| Compound | Symmetry | Case | lab value | Method | Remark | Result |
|---|---|---|---|---|---|---|
| K2Sb2SSe3 | P1 | at 6 GPa | - | SevenNet-l3i5 (machine-learned potential) | - | average volume per atom 25.2 Å^3/atom |
| tetragonal Mg3CoAu2 | P4/mmm, #123 | - | - | MN15-L | - | electronic DOS in a window of about ±0.2 eV centered on the Fermi energy 0.384 states/eV per atom |
| rhombohedral RbYbSe2 | R-3m, #166 | +1% equibiaxial strain in (0001), other strain components zero | - | HSE | 4f levels left out | calculated minimum direct band gap 3.608 eV; strain energy 1.810 meV per atom |
| orthorhombic Ta5Sb | Cmmm, #65 | - | - | r²SCAN | - | electronic DOS in a window of about ±0.2 eV centered on the Fermi energy 0.660 states/eV per atom; energy relative to the P2/m phase 1.98 meV per atom |
| rhombohedral Na2InBiI6 | R3, #146 | -1% isotropic strain within the (0001) plane | - | B3PW91 | - | calculated bandgap 2.61 eV |
| hexagonal YPO4 (yttrium phosphate) | P6222, #180 | - | - | LAK | - | electron band mass 0.60 m_0 |
| orthorhombic InS (indium monosulfide) | Pnnm, #58 | ε_[100] = +1.5%, uniaxial | unstrained InS (orthorhombic, Pnnm): electron mass 0.4 m_e | HSE | - | electron band mass 0.51 m_0 |
| SnC | P63mc | - | - | GGA-PBEsol | - | average volume per atom 15.9 Å^3/atom |
| tetragonal yttrium dicarbide | - | [100], [001] shear strain component = +3.6% | unstrained YC2 (CaC2 type (C11a), body-centred tetragonal, I4/mmm): band gap 0 eV (a metal, no gap) | r2SCAN+D3(BJ)+SOC | - | calculated bandgap 0.00 eV |
| tetragonal CaLi2SiTe4 | I-42m, #121 | - | - | GGA-PBEsol | - | average volume per atom 27.9 Å^3/atom |
| In6AlAs2P5 | Cm | - | - | SevenNet-0 (machine-learned potential) | without LO-TO splitting | ω_max(Γ) 350 cm⁻¹ |
| tetragonal Ta2Mo3 | I4/mmm, #139 | - | - | r²SCAN | - | B0 247 GPa |